DFT results

Tc incorporated on the Hf sublattice in monoclinic HfO2 [P21/c] (charge -2, spin 1/2, about C1 symmetry, nucleus: Hf with 7 O at 2.03 to 2.27 Å, 3.13 Å from the atom with the most spin) was studied in DD-PBE0 on HSE06 geometries, where its net unpaired spin inside the atomic Voronoi polyhedron equals 0.000 electrons.

A Cl atom (bonded to Si of the surface) of reacted ZrCl4 (split into Cl3FZr (with F from the slab, on F) and Cl (on Si)) on Si(111), with one F on each top Si atom (coverage 0.87 per nm²) was studied in PBEsol ΔSCF on r²SCAN+rVV10 geometries (remark: its lab check passed, but had no case like this; an idealized termination; other products may be lower), where its binding energy E_b of the chlorine 2p3/2 level with respect to the vacuum level of the surface without adsorbates (calibrated to one measured line) equals 205.32 eV.

a single Sb adatom on bare InP(110) was studied in rev-vdW-DF2 (remark: the same calculation in r2SCAN+rVV10 missed its lab check on barriers), where its adatom migration barrier for hopping in the most favorable direction equals 0.283 eV and its hopping diffusion barrier along the second easiest direction equals 1.030 eV.

Within LAK with a full core hole on r²SCAN geometries, an O atom (neighbours Zn at 1.92 Å (which has 4 O), Zn at 1.97 Å (4 O), Ga at 2.03 Å (5 O), In at 2.23 Å (6 O)) in amorphous indium gallium zinc oxide with an atomic ratio of In:Ga:Zn = 1:3:6 (non-defective cell, melt-quench realization 5, spectrum broadened by 1 eV, photon energies calibrated using the experimental ZnO peak) (remark: not checked against measurements; a learned potential made the glass) is found to have a σ_peak (O K-edge absorption, 1st of 3 peaks) of 1.14 Mb, an absolute height of the 2nd of 3 peaks in the oxygen K-edge absorption spectrum of 0.67 Mb and an absolute height of the 3rd of 3 oxygen K-edge absorption peaks of 0.50 Mb.